{"compound": "Zn2PBr", "system": "sheet", "method": "PW91+SOC", "remark": "doubtful", "CBM depth below vacuum [eV]": 3.97}
{"compound": "ordered InTe0.5Se0.5", "system": "atomically thin sheet, ε_biax = +0.75% in plane", "method": "DFT-PBEsol", "remark": "doubtful", "CBM depth below vacuum [eV]": 4.27}
{"compound": "SnS (tin(II) sulfide)", "system": "atomically thin sheet", "method": "HSE03", "CBM depth below vacuum [eV]": 2.93}
{"compound": "Bi2S3 (bismuth trisulfide)", "system": "atomically thin sheet", "method": "DFT (LDA)", "CBM depth below vacuum [eV]": 5.49}
{"compound": "ordered W0.5Mo0.5SSe", "system": "atomically thin sheet", "method": "PW91", "remark": "doubtful", "CBM depth below vacuum [eV]": 3.77}
{"compound": "LiBr (lithium bromide)", "system": "atomically thin sheet, ε_biax = +3.2% in plane", "method": "LAK", "CBM depth below vacuum [eV]": 1.67}
{"compound": "CrPCl", "system": "atomically thin sheet, in-plane uniaxial ε = +1%, ⊥ shortest lattice translation", "method": "WC", "remark": "doubtful", "CBM depth below vacuum [eV]": 5.40}
{"compound": "ZrSe3 (zirconium triselenide)", "system": "atomically thin sheet, ε_biax = +1.6% in plane", "method": "DFT-r2SCAN", "CBM depth below vacuum [eV]": 4.88}
{"compound": "ordered Hf0.75Ti0.25Se2", "system": "atomically thin sheet", "method": "r2SCAN+SOC", "CBM depth below vacuum [eV]": 5.29}
{"compound": "BN (boron nitride)", "system": "atomically thin sheet", "method": "DFT-r2SCAN", "CBM depth below vacuum [eV]": 0.81}
{"compound": "BiSbSe2Te", "system": "atomically thin sheet", "method": "DFT-PBE", "remark": "doubtful", "CBM depth below vacuum [eV]": 4.83}
{"compound": "WS2 (tungsten disulphide)", "system": "atomically thin sheet", "method": "rVV10", "CBM depth below vacuum [eV]": 4.04}
{"compound": "Sn5S9Se", "system": "sheet, +1% biaxial strain in its plane", "method": "DFT-PBE", "remark": "doubtful", "CBM depth below vacuum [eV]": 5.10}
{"compound": "VCrCl6", "system": "sheet, -1% uniaxial strain in its plane, at right angles to a shortest lattice vector", "method": "DFT-HSE06", "CBM depth below vacuum [eV]": 4.95}
{"compound": "W2S3Se", "system": "sheet", "method": "DFT-PBE", "remark": "doubtful", "CBM depth below vacuum [eV]": 3.86}
{"compound": "GeC (germanium carbide)", "system": "atomically thin sheet, uniaxial strain ε_xx = +0.8%, x ∥ shortest lattice vector", "method": "MS2", "CBM depth below vacuum [eV]": 2.66}